Calculated properties

4H-carborundum [P6₃mc], interstitial carbon adjacent to a magnesium atom occupying a silicon lattice site, 4H polytype, charge +1, spin 1/2, on the quasi-cubic site of Si, about Cs symmetry, nucleus: Si with 4 C at 1.87 to 1.95 Å, 3.04 Å from the atom with the most spin, mean of 2 alike by HSE06 hybrid DFT (remark: the isotropic part lacks core polarization) => isotropic ²⁹Si hyperfine coupling a -12.4 MHz, axial ²⁹Si hyperfine coupling b (A∥ = a + 2b) -2.22 MHz
elemental silicon (Si), interstitial lithium adjacent to a substitutional gold dopant, charge 0, spin 1, about C3v symmetry, nucleus: Si with 4 Si at 2.36 Å, 5.95 Å from the atom with the most spin, mean of 6 alike by r2SCAN on HSE06 geometries (remark: the ground state is unsure; the isotropic part lacks core polarization) => isotropic ²⁹Si hyperfine coupling a -12.7 MHz, axial ²⁹Si hyperfine coupling b (A∥ = a + 2b) -2.23 MHz